DFT results

r2SCAN run on FeTcF₆ (space group R3̄, no. 148) finished: V/N = 13.1 A^3/atom